Computed values

Compound; Space group; Functional; PBEsol refractive index; Birefringence at the GGA-PBEsol level; lab value
monazite-type strontium chromate; -; PBEsol, on the structure from r²SCANh, of the electrons alone, at long wavelengths; 1.892; 0.082; refractive index 2.01
lithium manganese phosphate; No. 62; PBEsol, on the structure from r²SCAN+U, of the electrons alone, at long wavelengths; 1.824; 0.049; refractive index 1.663 (at 589 nm, least principal value), size of the birefringence 0.01 (lithiophilite, single crystal, at 589 nm)
CaNb2O4; No. 57; PBEsol, on the structure from PBE0, of the electrons alone, at long wavelengths; 2.876; 1.106; -